Cd1 O4 Sn1 Zn1 (No. 51); SevenNet-l3i5 (machine-learned potential); shear modulus (Hill average) 46.59 GPa; Young's modulus (Hill average) 125.2 GPa
TiFeSb (F-43m); DFT (PBE); density of states within about 0.2 eV of the Fermi level 1.108 states/eV per atom; mean Fermi velocity 1.923 10⁵ m/s; spin polarisation near the Fermi level -63.79 %; largest spin moment on one atom 0.966 μB